Calculated properties

Task: estimate the r2SCAN+rVV10 result for monolayer AgScP2Se6 in the CuInP2S6 structure (dipole-up state, relaxation started from a polar geometry) (remark: not checked against measurements; it has no polar well).
Answer: closest Ag–Se contact around 6-coordinate Ag 2.89 Å, maximum Ag-Se distance for Ag with 6 neighbors 2.90 Å and Sc–Se bond distance, Sc coordination number 6 2.72 Å